First-principles data

[LAK on r²SCAN geometries] low-density amorphous structure of InGaZnO₄ at 5.24 grams per cubic centimetre, O atom (bonded to 1 In, 1 Ga and 1 Zn at 1.84 to 2.08 Å) (the higher in coupling of 2 such), no defects, quench #5 (remark: such values missed their lab check; a learned potential made the glass): ¹⁷O NMR quadrupolar coupling parameter C_Q = 4.06 MHz